compound & symmetry & system & method & remark & result \\
\hline
KAs$_{2}$(1 1 0) slab & C2/m & 13.7 Å film & r2SCAN & - & electron affinity χ 3.32 eV \\
SnGe$_{2}$Si$_{5}$ & Pmm2 & As incorporated on the Ge sublattice ($\mathrm{As_{Ge}}$) (site 2 of 2), 1 in 8 & MS-PBEl & doubtful: it includes the strain energy of another functional's geometry & substitution energy 0.58 eV \\
TaTi$_{2}$Si$_{5}$Ge & P1 & - & PET-OMAD-S (machine-learned potential) & - & shear sound speed (polycrystalline) 4.065 km s⁻¹; Θ$_{D}$ (elastic) 552.1 K \\
Zn$_{4}$HgS$_{2}$Te$_{3}$(0 1 0) slab & Cm & 4.1 Å film & HSE06 & - & calculated smallest direct gap 3.109 eV \\